Simulation summary

Compound & Method & Interface separation energy [J/m2] & Adhesion energy W$_{ad}$ (capped at twice the metal's surface energy) [J/m2] & Angle of contact [deg] & Interface distance d$_{int}$ [Å] \\
\hline
La(001) in contact with Nb$_{2}$C(01$\bar{1}$1) & r2SCAN+rVV10 & 2.58 & 1.68 & 0 & 2.49 \\